Computed values

Formula  Space group  System  measured  Method  Remark  Result
scheelite-type BaWO4  I41/a  In substituting for W, 1 in 8  -  BLYP  -  net spin moment of the cell 3 μB; largest spin moment on one atom 0.667 μB
monoclinic O6ThZr2  C2/m  -  -  r2SCAN  -  mean electron effective mass 1.70 electron masses
LuPdAl  P-62m  (10-10) surface, 12.4 Å film  -  PBEsol  -  calculated band gap 0.00 eV
monoclinic Al5Au7  C2/m  Ag_Au (next to 4 Al and 9 Au), substituted fraction x = 1/21  -  HSE06  -  substitution energy 0.16 eV
monoclinic Ag4Al7  C2/m  (001) face, 6.6 Å thick layer  -  r2SCAN  -  mean distance to the nearest neighbour 2.747 Å; distance between the film's outermost nuclei 5.696 Å; shortest distance between two atoms 2.703 Å
monoclinic Ru6Ti5Zn  C2/m  Nb_Ti (site 2 of 3), substituted fraction x = 1/10  -  PBEsol  -  lattice constant a 7.475 Å; lattice constant b 12.84 Å; lattice constant c 4.301 Å; mean distance from the doped site to its 14 nearest neighbours 2.822 Å; change in volume per atom 0.902 %
hexagonal AgAs2AuCa2  P-6m2  (11-20) face, 8.8 Å thick layer  -  rev-vdW-DF2  -  ionization potential 4.35 eV
orthorhombic CSi4Sn  Imm2  (100) face, 3.6 Å thick layer  -  PBEsol  -  calculated band gap 1.05 eV
Cr2RhN  R3m  (11-20) surface, 6.7 Å film  -  PBEsol  doubtful  density of states within about 0.2 eV of the Fermi level 1.087 states/eV per atom; spin polarisation near the Fermi level 11.39 %; largest spin moment on one atom 1.609 μB
Au2InBi  P-6m2  -  -  HSEsol  -  density of states within about 0.4 eV of the Fermi level 0.305 states/eV per atom
YZrGe  I4/mmm  (100) surface, 8.2 Å film  -  HSE06  -  work function 3.30 eV
monoclinic FK2N2  C2/m  -  -  BLYP  -  volume 19.9 Å³ per atom
YAgPd6O8  Pm-3  N substituting for O, 1 in 16  -  r2SCAN  doubtful: the moment doesn't fit the electron count, so bands are partly filled on this k-mesh  net spin moment of the cell 1.15 μB; largest spin moment on one atom 0.436 μB
hexagonal LaPRh  P6_3/mmc  Se_P, substituted fraction x = 1/8  -  PBEsol  -  density of states within about 0.4 eV of the Fermi level 0.705 states/eV per atom
NiAs-type barium monoxide  P6_3/mmc  -  BaO (cubic, Fm-3m): formation enthalpy = -548.1 kJ/mol (298 K)  LDA  doubtful: it includes the strain energy of another functional's geometry  formation energy -2.89 eV per atom
CsAgBr2  -  (100) film, about 10 Å thick, with Au for the outermost Ag  -  vdW-DF3-opt1  -  ionization potential 5.74 eV
AuCoF6  -  Rh_Co in a sheet, substituted fraction x = 1/4  -  PBEsol+DMFT  -  largest lasting moment of a d shell in the paramagnet 3.791 μB; largest instantaneous moment of a d shell 3.817 μB
HRhS2  Pmn21  sheet, 1 layer  -  rVV10  -  ionization potential 5.62 eV
Hf4MgN5  -  (001) surface slab, thickness ≈ 9 Å, indexed as {100} in the underlying cubic cell  -  r2SCAN  -  density of states within about 0.2 eV of the Fermi level 0.167 states/eV per atom
HfTe2Cl2  C2/m  (001) surface, 12.9 Å film  -  MS-PBEl  -  electron affinity 4.53 eV
orthorhombic As4Ga5N  Imm2  -  -  r2SCAN  -  lattice constant a 3.852 Å; lattice constant b 19.36 Å; lattice constant c 5.375 Å; density 5.487 g/cm³; mean distance to the nearest neighbour 2.259 Å; shortest distance between two atoms 1.972 Å
Sc5Si2Sb  Fmmm  Lu substituting for Sc (4-fold site), 1 in 20  -  PBEsol  -  substitution energy 0.30 eV
tetragonal CoLa5Sn  P4/mmm  -  -  PBEsol  -  density of states within about 0.4 eV of the Fermi level 1.185 states/eV per atom
InGaAsP  P1  -  -  r2SCAN  -  shear modulus (Hill average) 28.93 GPa; Young's modulus (Hill average) 75.50 GPa; energy of mixing from InGaP2 and InGaAs2 in the Cmmm structure 3.717 meV/atom; Poisson's ratio (Hill average) 0.305; Vickers hardness (empirical estimate) 4.369 GPa; longitudinal speed of sound in a polycrystal 4.657 km/s
rhombohedral BrHSZr  R3m  -  -  r2SCAN+D3(BJ)  -  volume 18.0 Å³ per atom
tetragonal Au2Pd9Zn  P4/mmm  Ag_Pd (site 2 of 4), substituted fraction x = 1/36  -  r2SCAN  -  substitution energy -0.12 eV
tetragonal MnPd3Pt4  I4/mmm  neutral Pt_Mn, 32 atoms/cell  -  r2SCAN  doubtful  net spin moment of the cell 20.98 μB
tetragonal CrNNb  P4/nmm  -  -  HSE06  -  calculated band gap 0.00 eV
Y3IrPd2Al3  P31m  Au substituting for Pd, 1 in 6  -  optB88-vdW  doubtful: it includes the strain energy of another functional's geometry  substitution energy 0.19 eV
rhombohedral C4HfNb2Ta  R3m  -  -  r2SCAN  -  density of states within about 0.2 eV of the Fermi level 0.287 states/eV per atom
monoclinic CdPb3Sn2Te6  Pm  neutral V_Te (next to 2 Cd, 2 Pb and 2 Sn), 24 atoms/cell  -  HSE06  -  density of states within about 0.4 eV of the Fermi level 0.161 states/eV per atom
tetragonal BMg2Pd2Pt4  I4/mmm  -  -  PBEsol  -  formation energy -0.66 eV per atom